Calculated properties

formula  space group  system  method  remark  result
Ca4Al5NiO13  P1  two dopants in close proximity  PBEsol+DMFT  -  largest long-lived d-shell local moment in the paramagnetic state 2.683 Bohr magnetons; maximum short-time (τ = 0) d-shell moment 2.730 Bohr magnetons
Au8In (100)  C2/m  slab thickness = 12.9 Å  LDA  doubtful  N(E) within ~0.2 eV of EF 0.312 states/eV per atom
Pt2Cu5Zn  Pbam  Mn_Cu center (site 3 of 3), 1 in every 20 substituted  PET-OMat-S (machine-learned potential)  -  ΔE_sub -0.08 eV
CoPt4Ni4 (100)  I4/mmm  slab thickness = 11.9 Å  PBEsol  -  magnetization M 0.72 μB/atom
Ga3Al2PAs4  Cm  (010) surface, 8.0 Å film  r2SCAN+D3(BJ)-ATM  -  computed Eg (direct) 1.454 eV
NbCo7  Fm-3m  V_Co⁰ center (next to 12 Co), 32-atom supercell  PBEsol  -  N(E) within ~0.4 eV of EF 1.194 states/eV per atom; spin polarisation in the vicinity of the Fermi level -47.75 %; total magnetization of the cell 33.6 Bohr magnetons; maximum site-projected spin moment 1.874 Bohr magnetons
YRu2GeC  Cmcm  -  PBEsol  -  E_f -0.51 eV/atom
Ti4Co3Pd  C2/m  -  PBEsol  -  average volume per atom 13.4 Å³ per atom
ilmenite zinc tin trioxide (10-11)  -  slab thickness = 13.1 Å  HSE06  -  ionization potential (IP) 7.89 eV
WMoSSe3  -  V_Se⁰ center (site 1 of 3) in a sheet, 36-atom supercell  optB88-vdW  doubtful  ionization potential (IP) 5.76 eV
ordered Mg0.625Zn0.375  C2/m  Au_Zn center (next to 8 Mg and 4 Zn), 1 in every 12 substituted  MACE-MPA-0 (machine-learned potential)  -  ΔE_sub -1.16 eV
MAX-phase Ti2CGe  -  V_C⁰ center, 32-atom supercell  r²SCAN  -  N(E) within ~0.4 eV of EF 0.483 states/eV per atom
Cu4Mg2SiGeSe7S  Pm  -  PBEsol  -  E_f -0.52 eV/atom
Nb2W2SeTe7  P3m1  Bi substituting for Te (site 6 of 7), 1 in 21  r2SCAN+rVV10  -  unit cell dimension a 3.576 Å; c lattice constant 28.16 Å; mean dopant–neighbour distance over the 3 closest atoms 3.008 Å; relative change in volume per atom 0.179 %
Cu3Au-type PdCu3 (311)  -  slab thickness = 5.5 Å  r2SCAN+SOC  -  vacuum work function 4.55 eV
W6Mo (001)  I4/mmm  slab thickness = 11.0 Å  r²SCAN  -  N(E) within ~0.2 eV of EF 0.835 states/eV per atom